Calculated properties

Crystal, Space group, Method, Remark, E − E(R3c) [meV/atom]
ilmenite-type zinc metagermanate, R-3, PBEsol, -, -61.10
lithium tantalate (LiTaO₃), P4/mbm, r2SCAN, doubtful: it includes the strain energy of another functional's geometry, 94.98
lithium niobate (LiNbO₃), Cmcm, SCAN, -, 166.2
ZnSnO3, Pnma, PBEsol, doubtful: it includes the strain energy of another functional's geometry, 39.58
ScGaO₃, P6₃/mmc, LDA, doubtful: it includes the strain energy of another functional's geometry, -15.49
bismuth scandate (BiScO₃), P4mm, PBE, -, 82.47